First-principles data

single Rh adatom at an In-substituted B-type step of Rh(111), with every second edge atom replaced by In by transition-state theory on RPBE with PBEsol's prefactor (remark: the same calculation in r2SCAN+rVV10 missed its lab check on barriers; the adatom is metastable, as it's lower once it enters or rearranges the surface; the added element's arrangement is assumed; the prefactor is assumed, and may be tenfold off) -> exchange rate per path for step descent at 25 °C 1.6e+09 s⁻¹, exchange rate per path for step descent at 100 °C 6.7e+09 s⁻¹, exchange rate per path for step descent at 250 °C 3.5e+10 s⁻¹, exchange rate per path for step descent at 400 °C 8.8e+10 s⁻¹
amorphous SiO2 with 4.1 OH per nm², etch step (*O)3SiCl + HCl(g) → (*O)2SiCl2 + *OH (HCl breaking the Si-O back bond), at the Si that starts bonded to O at 1.61, O at 1.62, O at 1.64 and Cl at 2.04 Å, whose 1.64 Å bond breaks, 1.45 nm² cell by r²SCAN+rVV10 (remark: this method missed its lab check on barriers; one patch of a glass that a learned potential made; one site of one small amorphous model; the reference surface relaxed to a lower form; the surface is metastable, as it has a lower form) -> activation energy from the adsorbed state 1.32 eV, transition-state energy minus the sum of the isolated reactant energies 0.86 eV, E_a (reverse) 1.49 eV
bare Ru(0001), surface Ru atom (bonded to 9 Ru, and to Cl and Mo of the adsorbate; 0.1 Å above the adsorbate-free surface's top heavy atom) beside reacted MoOCl4 (split into ClMoO (on Ru) and 3 × Cl (on Ru)), coverage 0.99 per nm² by r²SCAN+rVV10 (remark: other products may be lower) -> smallest bond length d(Ru–Ru) 2.62 Å, d_max(Ru–Ru) 2.87 Å, Ru–Cl bond length to the adsorbate 2.47 Å, Ru–Mo bond length to the adsorbate 2.50 Å
gaseous Rh(C4H6)⁻, singlet, anion of: (butadiene)rhodium by r²SCAN-D4//ωB97X-D3(BJ) (remark: a ground state's spin is unsure) -> E_el(S = 1) − E_el(S = 0) -0.14 eV
amorphous Ga2O3 (a-Ga2O3), O atom (bonded to 3 Ga at 1.85 to 1.90 Å) (the higher in coupling of 2 such), melt-quench model no. 3, without defects by LAK on r²SCAN geometries (remark: such values missed their lab check; a learned potential made the glass) -> ¹⁷O quadrupolar coupling constant C_Q 5.06 MHz
2H-AlN, migration of the Mg_Al–V_Al pair, path: the lowest for long-range travel within one plane, charge -4 by DFT-HSE06 (remark: the pair may not be bound; a rival form or path lies close; not checked against measurements) -> lowest eigenvalue of the saddle-point elastic dipole tensor relative to the orientation-averaged ground state (positive for lattice expansion) -12.6 eV, intermediate principal value of the saddle-point elastic dipole tensor relative to the orientation-averaged ground state (positive = expansive) -0.8 eV, largest principal value of the saddle-point elastic dipole tensor relative to the orientationally averaged ground-state dipole tensor (positive for lattice expansion) 4.2 eV
4H-SiC(11-20) slab with H atoms on the remaining surface sites, band of the Si-H stretch of SiH bonded to three C (mixed with the Si-H stretch of SiH3 bonded to C; the lower in wavenumber of 2 such; 2 modes per cell) at the reacting site after the step SiH4(g) → SiH3* + H* (at two bonded surface atoms (bare Si and bare C)), 1.1 nm² supercell by DFT-PBEsol (remark: not checked against measurements; the product may have lower forms; rough, from few k-points) -> in-plane infrared intensity I_x + I_y per cell 71 km/mol
free pair of neutral neon and calcium atoms, lowest electronic state found, head-on collision, vs. center-of-mass energy by scalar-relativistic MP2 (remark: not checked against measurements) -> turning-point distance for a collision energy of 1000 eV 0.3905 Å, turning-point distance for a collision energy of 3000 eV 0.2376 Å
gas-phase dissociation MoCp2(OMe)2⁻ (rearranged) → MoCp(OMe)2 + Cp⁻ by ωB97M-V//ωB97X-D3(BJ) (remark: not checked against measurements; a ground state's spin is unsure) -> ΔE of dissociation at 0 K 1.26 eV
reaction Ni(iPr-amd)2* → Ni(CH3CH(CH3)NC(CH3)NC(CH3)CH3)(iPr-amd)* + H* on Al/Ni-terminated NiAl(110) precovered with 12.2 Al per nm², 1.64 nm² cell, iPr-amd: N,N'-diisopropylacetamidinate by optB88-vdW//rev-vdW-DF2 (remark: the same calculation in rev-vdW-DF2 missed its lab check on clean surfaces' barriers; the surface itself rearranges) -> transition-state energy relative to the gas-phase reactant -2.70 eV
a-SiOCN (11 at.% H, Si40O40N18C10H14 supercell), one NO molecule by transition-state theory on rev-vdW-DF2 on r²SCAN+rVV10 geometries (remark: not checked against measurements; the glass is a bond-switching model; the search can miss sites where the gas takes an electron or reacts; may hold only below about 10^5 Pa; uncertain by an order of magnitude or more; a real film may be far more permeable; in some cells the top is approximate, as no saddle converged, or the gas only turns or shifts at the saddle) -> log10 P (P in mol m⁻¹ s⁻¹ Pa⁻¹, dilute gas, 25 °C, median of 5 cells) -25.2
gas-phase dissociative ionization e⁻ + FeCpEt(CO) → FeEt(CO) + Cp⁺ + 2 e⁻ by ωB97M-V//ωB97X-D3(BJ) (remark: not checked against measurements; a ground state's spin is unsure) -> thermochemical threshold E_th(0 K) 11.45 eV
gas-phase dissociative electron attachment e⁻ + InPhCl2 → InPhCl⁻ + Cl by r²SCAN-D4//ωB97X-D3(BJ) (remark: not checked against measurements) -> thermochemical threshold E_th(0 K) 1.59 eV
hydroxylated monoclinic HfO2(-111), with 2.3 terminal OH and 2.3 bridging OH per nm², band of the bend of OH bonded to two Hf (the higher in wavenumber of 2 such; 2 modes per cell) at the reacting site before the step O-H* + Hf(OMe)4 → O-Hf(OMe)3* + MeOH, 1.3 nm² cell by rev-vdW-DF2 (remark: such values missed their lab check in r2SCAN+rVV10) -> intensity-weighted average harmonic wavenumber 1075 cm^-1
amorphous phase of In-Ga-Zn-O with 2:3:1 cation stoichiometry, In atom (neighbours O at 2.12, 2.15, 2.17, 2.21 and 2.38 Å; H at 2.08 Å; nearest metal Ga at 2.92 Å; 2.08 Å from the defect) at an O vacancy holding one H (charge 0; as H on metal; the missing O was bonded to 2 In, 1 Ga and 1 Zn; nearest metals In at 1.9 Å, In at 2.0 Å, In at 2.6 Å, In at 2.8 Å and Ga at 3.4 Å) by LAK on r²SCAN geometries (remark: a learned potential made the glass; this form is never the stable one in HSE06) -> site-projected s spin magnetisation (PAW sphere) 0.001 electrons, n_p↑ − n_p↓ within the atomic PAW sphere 0.000 electrons, l = 2 spin population in the atom's PAW augmentation sphere 0.000 electrons
perovskite phase of BaSnO3, (110)-oriented film under 0% biaxial strain, space group C2/m, pseudocubic setting with a ≤ b by DFT-PBEsol (remark: the same calculation in PBEsol on the r2SCAN+rVV10 structure missed its lab check; its symmetry isn't settled; the gap is narrow, which makes responses unsure) -> ion-clamped dielectric constant in the a direction 4.98, bb component of the electronic dielectric tensor 4.98, high-frequency dielectric constant along c 4.99
CHNH2(ads) → CNH2(ads) + H(ads) on C54-TiSi2(131) (Si/Ti termination, a < b < c) by rev-vdW-DF2 (remark: this method missed its lab check) -> activation barrier relative to the adsorbed reactant 0.74 eV
gaseous SrCl, name: strontium monochloride by r²SCAN-D4//ωB97X-D3(BJ) (remark: not checked against measurements) -> vertical ionization energy 5.54 eV, adiabatic ionization potential 5.49 eV, vertical electron affinity (VEA) 0.94 eV, EA (adiabatic) 0.99 eV, anion vertical electron detachment energy (VEDE) 1.01 eV
gas-phase dissociative ionization e⁻ + SiH2Ph → SiHPh⁺ + H + 2 e⁻ by CCSD(T)//ωB97X-D3(BJ) (remark: not checked against measurements) -> thermochemical threshold E_th(0 K) 10.72 eV
amorphous phase of In-Ga-Zn-O with 1:4:1 cation stoichiometry, O atom (bonded to 2 Ga and 1 Zn; 2.87 Å from the defect) at an O vacancy holding one H (charge +1; as H on metal; the missing O was bonded to 3 Ga; nearest metals Ga at 1.8 Å, Ga at 2.3 Å, Ga at 2.8 Å, Ga at 3.0 Å and Ga at 3.1 Å) by DFT-r2SCAN (remark: such values missed their lab check; a learned potential made the glass) -> ¹⁷O quadrupolar coupling constant C_Q 5.66 MHz, η (EFG) 0.26
bare α-Al2O3(0001), ordered monolayer of the carboxylic acid C13H23F3O2 (R-COOH → RCOO* + H*, R = 12,12,12-trifluorododecyl, H* on a surface anion) by rev-vdW-DF2 (remark: this kind of calculation missed its lab check; at one density or more, includes a rearrangement of the surface; at one density or more, a surface atom has sunk, which raises the work function, and another form may be as low) -> grafting density σ with minimum energy per molecule (σ = 2.56, 3.41 or 3.83) 3.83 molecules/nm²
Si-N bond scission by aqueous NH3 in Si(OH)3-N(SiH3)2 (a model cluster for Si3N4), associative attack at 1 molar etchant, with 3 more water molecules included explicitly by ωB97M-V/C-PCM//B3LYP-D4 (remark: this method missed its lab check; the change with temperature is unreliable; ωB97M-V's Si-N barriers are far below those from measured etch rates) -> per-bond log10 TST rate (rate in s⁻¹) for 1 M etchant at T = 80 °C -5.7
gas-phase dissociation SbH2(SiMe3) → SbH(SiMe3) + H by r²SCAN-D4//ωB97X-D3(BJ) (remark: not checked against measurements) -> BDE at 0 K 2.72 eV
Co (0001), bare, inhibitor layer of acetylacetone (enol) (bound by Hacac → C5H7O2* + ½ H2), 1.47 nm² surface unit cell by RPBE//r²SCAN+rVV10 (remark: r2SCAN+rVV10 missed its lab check on layers' densities and losses) -> reaction energy per added molecule from 0 to 0.7 per nm² 0.70 eV, reaction energy per added molecule from 0.7 to 1.4 per nm² 0.90 eV, reaction energy per added molecule from 1.4 to 2 per nm² 0.73 eV, reaction energy per added molecule from 2 to 2.7 per nm² 2.23 eV, reaction energy per added molecule from 2.7 to 3.4 per nm² 2.93 eV